crystal; space group; system; functional; remark; result
Ir4CaSi2; P42/mnm; -; HSE; -; computed energy band gap 0.00 eV
monoclinic Y2O3; C2/m; Gd substituting for Y (site 2 of 3), 1 in 18; PET-OMat-S+D3(BJ) (machine-learned potential); -; substitution energy E_sub 0.32 eV
La2CrGa6; Fm-3m; (110) surface, 6.3 Å film; GGA-PBEsol; not the ground state; net magnetic moment μ 0.45 μ_B/atom
GeTe; -; neutral germanium antisite on the tellurium site (Ge_Te) in a sheet, supercell of 32 atoms; HISS; -; "computed largest eigenvalue gap in the neighborhood of the Fermi level 1.554 eV; computed E_LUMO − E_HOMO 1.554 eV"
Sn2AuSb; R-3m; neutral hydrogen at an interstitial site (H_i), supercell of 28 atoms; HISS; -; DOS near EF (about ±0.4 eV) 0.343 states/eV per atom
Ni2AuZn; I-4m2; (100) surface, 3.7 Å film; r²SCAN; doubtful: it includes the strain energy of another functional's geometry; surface formation energy 1.58 J/m^2
Co3Rh; Pm-3m; (3 1 1) face, 5.4 Å thick layer; BLYP; -; computed energy band gap 0.00 eV
Sn3CaSe4; Pm-3m; -; GGA-PBEsol; doubtful; mixing energy relative to SnSe and CaSe in the Fm-3m structure -2.635 meV per atom
KTe; P63/mmc; (11-20) face, 13.9 Å thick layer; r2SCAN+rVV10; -; valence band maximum below the vacuum level 3.95 eV
IrRuCa2O6; C2/m; -; rMS-RPBEl; doubtful: it includes the strain energy of another functional's geometry; formation energy -1.54 eV per atom
Tl2CrF6; P-3m1; -; r2SCAN+rVV10; doubtful: it includes the strain energy of another functional's geometry; formation energy -2.51 eV per atom
Al4Mo; Cm; tin incorporated on the aluminum sublattice (Sn_Al) (site 6 of 7), substitution level 1/24; DFT-LDA; doubtful: it includes the strain energy of another functional's geometry; substitution energy E_sub 0.72 eV